DFT results

Crystal  Space group  Case  Functional  Remark  Result
Al2SbAs  P-4m2  Hf on Al's site, an ordered alloy  r2SCAN+rVV10 with HSE06 band edges + a polaron self-interaction correction  spin-orbit coupling matters here, and is left out; less sure for a partly filled d or f shell; this method missed its lab check  ε(0/+) − Ev 1.13 eV; donor ionization energy (0/+) 0.20 eV
the reaction CH3NNH* → CH3NN* + H* on Pt(111)  -  -  harmonic transition-state theory on rev-vdW-DF2  this method missed its lab check on barriers  decadic logarithm of the forward rate coefficient in s⁻¹ at 200 °C 7.2; decadic logarithm of the forward rate coefficient in s⁻¹ at 300 °C 8.2; decadic logarithm of the forward rate coefficient in s⁻¹ at 400 °C 8.8; log10 of the reverse rate constant in s⁻¹ at 300 °C, per site at unit coverages 4.4; log10 of the reactive sticking coefficient at 300 °C 0.0
Cl* on Si-terminated IrSi(011) (b < a < c) pre-covered with 19.1 Ir nm⁻²  -  1.57 nm² cell  rev-vdW-DF2  -  shortest Cl–Ir bond length between adsorbate and surface 2.33 Å
gallium zinc oxide (amorphous, 5 Ga per 1 Zn)  -  O atom (bonded to 2 Ga and 1 Zn at 1.80 to 2.15 Å), defect-free, quenched sample 7  LAK on r2SCAN geometries  such values missed their lab check; a learned potential made the glass  ¹⁷O QCC (C_Q) -4.44 MHz
Cu(hfac)(cod) adsorbed on Al-terminated θ-CuAl2(001) precovered with 1.6 CH3CH(CH2)CH3 per nm²  -  1.83 nm² cell, cod: 1,5-cyclooctadiene, hfac: hexafluoroacetylacetonate  rev-vdW-DF2  the surface itself rearranges; an adsorbed state may be short-lived; it may split as it lands; the layer has a lower arrangement that the search missed  shortest Cu–Al bond length between adsorbate and surface 2.46 Å; shortest O–Al bond length between adsorbate and surface 1.78 Å; shortest C–Al bond length between adsorbate and surface 2.15 Å; largest Cu-C bond length inside the adsorbate 2.29 Å; largest C-C bond length inside the adsorbate 1.55 Å; largest O-C bond length inside the adsorbate 1.41 Å
YAG (yttrium aluminum garnet)  Ia-3d, #230  B-for-Al substitution, on the 24d site with 4 O neighbours at a mean 1.77 Å  DD-RSH-CAM  this charge state isn't settled  B dopant offset from the lattice site at q = +1 0.59 Å
bare monoclinic HfO2(-111)  -  surface Hf atom (bonded to 6 O, and to Cl of the adsorbate; 1.3 Å below the adsorbate-free surface's top heavy atom; one of 2 alike) beside reacted SiH3Cl (split into SiH3 (on O) and Cl (on Hf)), coverage 0.76 per nm²  r2SCAN ΔSCF on r2SCAN+rVV10 geometries  its lab check passed, but had no case like this; its calibration, in a metal, may not carry over; other products may be lower; less sure for a transition metal in a compound  Hf 4f7/2 core ionization energy (relative to the vacuum level of the surface with no adsorbate, calibrated using one experimental peak) 21.72 eV
gallium(III) nitride  P63mc, #186  Ni_Ga at an a-type edge threading dislocation, Burgers vector 1/3⟨11-20⟩, line along [0001], glide plane (1-100), core structure: 8 ring, one defect per 10.4 Å of line  DFT (r2SCAN)  not checked against measurements  Fermi level above the bulk VBM at which the defect at the core changes between charge states 0 and -1 1.13 eV; charge transition level ε(0/-1) in the bulk, relative to the VBM 1.51 eV
indium gallium oxide (amorphous, 1 In per 1 Ga)  -  O atom (bonded to 2 In and 1 Ga; 3.06 Å from the defect) at interstitial H (charge +1; as a hydroxyl; nearest metals In at 2.5 Å, Ga at 2.7 Å, In at 2.7 Å, In at 2.8 Å and Ga at 2.9 Å)  LAK on r2SCAN geometries  such values missed their lab check; a learned potential made the glass  ¹⁷O QCC (C_Q) 4.48 MHz
zinc sulphide  F-43m, #216  N_S at the (111) intrinsic stacking fault, charge -1  HSE06 on r2SCAN geometries  not checked against measurements  dopant segregation energy at the site closest to the fault plane, taken from the side of the polar fault with the lower dopant energy, negative values meaning segregation is favored 0.024 eV; dopant segregation energy at the most favorable site near the fault, taken from the side of the polar fault with the lower dopant energy, negative values meaning segregation is favored 0.004 eV
elementary step Hf(HF)NF3* → HfNF3* + HF* on HfN(100) with mixed Hf/N termination  -  -  harmonic transition-state theory on RPBE//rev-vdW-DF2  freeing the products takes more than this barrier; a reactant or product has no intact minimum  decadic logarithm of the forward rate coefficient in s⁻¹ at 200 °C 9.4; decadic logarithm of the forward rate coefficient in s⁻¹ at 300 °C 10.1; decadic logarithm of the forward rate coefficient in s⁻¹ at 400 °C 10.5
CCHNH adsorbed on the Co/Si termination of CoSi2(110)  -  -  rev-vdW-DF2  this method missed its lab check  formation energy E_f with respect to gaseous CH4, NH3 and H2 2.49 eV